Calculated properties

Crystal	Space group	Theory	m_e* [m₀]
Cs3MoSe3	C2/m, monoclinic	r2SCAN+rVV10	2.30
Sr3(Se2O5)(SeO3)Cl2	Pnma, orthorhombic	r2SCAN meta-GGA	5.50
Rb2MoOF5	I4mm, tetragonal	r2SCAN+U	13.00
Pm(CN2)Cl	P2_1/m, monoclinic	r2SCAN meta-GGA	1.40